Calculated properties

compound, case, theory, remark, result
(CH₃)₂NNH₂* → N(CH₃)₂* + NH₂* on Ru(0001) precovered with 9.8 O atoms/nm², surface cell area 1.02 nm², rev-vdW-DF2, this method missed its lab check on clean surfaces' barriers, "activation barrier from the adsorbed reactant 0.70 eV; energy of the transition state less that on the clean surface, both relative to the gas 0.16 eV"
the reaction CH2CHCH2* → CH2CHCH* + H* on N/Ti-terminated TiN(100), -, optB88-vdW//rev-vdW-DF2, the same calculation in rev-vdW-DF2 missed its lab check, activation barrier from the adsorbed reactant 2.00 eV
reaction Hf(CH3)2Cp2* → Hf(cyclo[CCHCHCHCH])(CH3)2(Cp)* + H* on Hf/N-terminated HfN(100), -, r2SCAN+rVV10//rev-vdW-DF2, "the same calculation in rev-vdW-DF2 missed its lab check; an adsorbed state has a lower form, perhaps behind a barrier; the saddle has no imaginary mode on a rigid slab", activation barrier from the adsorbed reactant 0.46 eV
reaction AlH(iPr-amd)* → AlH* + iPr-amd* on Al-terminated Ni2Al3(10-11), "iPr-amd: N,N'-diisopropylacetamidinate", RPBE//rev-vdW-DF2, -, activation barrier from the adsorbed reactant 1.13 eV
"N(CH₃)₂ ligand loss, Mo((CH₃)₃CN)2(N(CH₃)₂)2(ads) → Mo((CH₃)₃CN)2(N(CH₃)₂)(ads) + N(CH₃)₂(ads), on Mo(110) with 24.0 B atoms/nm² preadsorbed", surface cell area 1.75 nm², r2SCAN+rVV10//rev-vdW-DF2, the same calculation in rev-vdW-DF2 missed its lab check on clean surfaces' barriers; the search may have missed a lower arrangement of the layer, "activation barrier from the adsorbed reactant 0.35 eV; energy of the transition state relative to the gas-phase reactant -4.03 eV; energy of the transition state less that on the clean surface, both relative to the gas 0.51 eV"
HCOOH* decomposition to HCOO* and H* on the (211) face of rhodium carrying 1.7 acetylacetonate groups per square nanometer, "1.78 nm² cell, acac: acetylacetonate", RPBE//rev-vdW-DF2, -, activation barrier from the adsorbed reactant 0.29 eV; reverse activation barrier from the separately adsorbed products 1.16 eV
CF₃C(O)₂CC(CF₃)O* dissociation into CC(CF₃)O* and CF₃C(O)O* on Ir(100), -, RPBE//rev-vdW-DF2, -, activation barrier from the adsorbed reactant 0.30 eV
the reaction Co(EtCp)2* → Co(cyclo[C(CHCH3)CHCHCHCH])(EtCp)* + H* on Si-terminated CoSi2(111) precovered with 8.1 H per nm², 1.49 nm² cell, rev-vdW-DF2, this method missed its lab check on clean surfaces' barriers; the layer has a lower arrangement that the search missed, activation barrier from the adsorbed reactant 1.26 eV
reaction SiH₃Cl* → SiH₂Cl* + H* on Si-terminated MnP-type RhSi(011) (axes b < a < c) precovered with 15.2 F per nm², surface cell area 1.58 nm², RPBE//rev-vdW-DF2, "the surface itself rearranges; the layer rearranges into a lower form than its reference; an adsorbed state may be short-lived; the layer has a lower arrangement that the search missed; counts from the reactant's rearranged layer; the top may be too high, as its layer is in a higher form than the reactant's; may include a further rebuilding of the surface; the layer is metastable; a lower path, on which other bonds change too, may exist; only an estimate, as no saddle converged; a reactant or product has no intact minimum; the reactant is unbound in this method, so this means little", activation barrier from the adsorbed reactant 3.18 eV
reaction CoH(PF₃)₄* → CoH(PF₃)₃* + PF₃* on Co/Si-terminated CoSi(100) precovered with 2.6 N(CH₃)₂ per nm², surface cell area 1.56 nm², r2SCAN+rVV10//rev-vdW-DF2, "the same calculation in rev-vdW-DF2 missed its lab check on clean surfaces' barriers; it may split as it lands; the energy of spin polarization is rev-vdW-DF2's; only an estimate, as no saddle converged; the slab's lower magnetic state isn't used", activation barrier from the adsorbed reactant 0.92 eV
reaction Mo((CH3)3CN)2(N(CH3)2)2* → Mo((CH3)3CN)(N(CH3)2)2* + (CH3)3CN* on Si-terminated Mo3Si(110), -, RPBE//rev-vdW-DF2, "the barrier may be far too high, as the path may not begin at the reactant's lowest pose; the reactant is unbound in this method, so this means little", activation barrier from the adsorbed reactant 1.41 eV
reaction Ti(N(CH3)2)2Cl2* → Ti(N(CH3)2)Cl2* + N(CH3)2* on Al-terminated γ-TiAl(110) precovered with 3.7 CH3CH(CH2)CH3 per nm², surface cell area 1.37 nm², rev-vdW-DF2, "this method missed its lab check on clean surfaces' barriers; the surface itself rearranges; the layer rearranges into a higher form than its reference, and a lower one may exist; may include a further rebuilding of the surface", activation barrier from the adsorbed reactant 2.12 eV; energy of the transition state relative to the gas-phase reactant 1.58 eV
iodine transfer from adsorbed SiBrI₂ to the Si-terminated HfSi(210) surface (b < c < a setting) to form adsorbed SiBrI, -, RPBE//rev-vdW-DF2, -, activation barrier from the adsorbed reactant 0.06 eV
elementary step AlH₂(acac)(ads) → AlH(acac)(ads) + H(ads) on Pt(111), acac: acetylacetonate, RPBE//rev-vdW-DF2, "the saddle is mainly another motion than the bond's breaking; the reactant is unbound in this method, so this means little", activation barrier from the adsorbed reactant 0.16 eV
reaction Ni(CH2CHCH2)(Cp)* → Ni(cyclo[CCHCHCHCH])(CH2CHCH2)* + H* on Al/Ni-terminated NiAl(110) precovered with 4.3 C2H5 per nm², surface cell area 0.94 nm², optB88-vdW//rev-vdW-DF2, "the same calculation in rev-vdW-DF2 missed its lab check on clean surfaces' barriers; the layer rearranges into a higher form than its reference, and a lower one may exist", "activation barrier from the adsorbed reactant 1.31 eV; energy of the transition state relative to the gas-phase reactant 0.87 eV; energy of the transition state less that on the clean surface, both relative to the gas 0.67 eV"
Al(N(CH₃)₂)Cl₂* → Al(N(CH₃)₂)Cl* + Cl* on the Al/Ru-terminated RuAl(110) surface, -, r2SCAN+rVV10//rev-vdW-DF2, the same calculation in rev-vdW-DF2 missed its lab check; the slab's lower magnetic state isn't used, activation barrier from the adsorbed reactant 0.24 eV; energy of the transition state relative to the gas-phase reactant -2.76 eV
reaction Si3H8* → SiH3SiHSiH3* + H* on Si-terminated C54-TiSi2(111) precovered with 3.9 (Cp) per nm², surface cell area 1.82 nm², rev-vdW-DF2, "this method missed its lab check on clean surfaces' barriers; it may split as it lands; the layer has a lower arrangement that the search missed; the surface itself rearranges; the layer rearranges into a higher form than its reference, and a lower one may exist; the barrier may be too low, as DFT didn't follow the whole path", activation barrier from the adsorbed reactant 2.09 eV
splitting of surface-bound NiCl₂ into surface-bound NiCl and Cl on the Ni/Si-terminated (111) face of NiSi already carrying 5.2 CH₃ adsorbates per square nanometer, surface cell area 1.16 nm², RPBE//rev-vdW-DF2, "the layer rearranges into a higher form than its reference, and a lower one may exist; it may split as it lands; the barrier may be too high, as the path starts above the reactants' lowest state", activation barrier from the adsorbed reactant 0.48 eV
formation of SiClI* and Cl* from adsorbed SiCl₂I on (010)-oriented ScSi with Sc/Si surface termination (Miller indices for c < a < b), -, r2SCAN+rVV10//rev-vdW-DF2, the same calculation in rev-vdW-DF2 missed its lab check, activation barrier from the adsorbed reactant 0.15 eV
reaction Ti(CH3CH(CH3)O)4* → Ti(CH3CH(CH3)O)3(CH3C(CH3)O)* + H* on Si/Ti-terminated Ti5Si3(0001), -, r2SCAN+rVV10//rev-vdW-DF2, "the same calculation in rev-vdW-DF2 missed its lab check; run without spin, with rev-vdW-DF2's change with spin added; the program warned about an electronic state", activation barrier from the adsorbed reactant 0.69 eV; energy of the transition state relative to the gas-phase reactant -3.39 eV
"decomposition of CHC* to C2* + H* on Ru/Si-terminated RuSi(110) in the CsCl structure type, preloaded with 14.4 Si/nm²", surface cell area 0.97 nm², optB88-vdW//rev-vdW-DF2, "the same calculation in rev-vdW-DF2 missed its lab check on clean surfaces' barriers; an adsorbed state may be short-lived; the barrier may be too high, as the path starts above the reactants' lowest state; the surface itself rearranges", activation barrier from the adsorbed reactant 1.92 eV
reaction Si2H6* → SiH3SiH2* + H* on Si-terminated PtSi(011) (axes b < a < c) precovered with 3.8 CH2CHCH2 per nm², surface cell area 1.58 nm², optB88-vdW//rev-vdW-DF2, "the same calculation in rev-vdW-DF2 missed its lab check on clean surfaces' barriers; the saddle has no imaginary mode on a rigid slab; the barrier may be too low, as DFT didn't follow the whole path", activation barrier from the adsorbed reactant 0.70 eV; reverse activation barrier from the separately adsorbed products 1.49 eV; energy of the transition state relative to the gas-phase reactant 0.18 eV
reaction W(C6H6)2* → W(cyclo[CCHCHCHCHCH])(C6H6)* + H* on W(110), -, rev-vdW-DF2, this method missed its lab check, activation barrier from the adsorbed reactant 0.62 eV; energy of the transition state relative to the gas-phase reactant -1.26 eV
the reaction SiH2Br* → SiHBr* + H* on Si-terminated Mo5Si3(110), -, optB88-vdW//rev-vdW-DF2, the same calculation in rev-vdW-DF2 missed its lab check, activation barrier from the adsorbed reactant 0.76 eV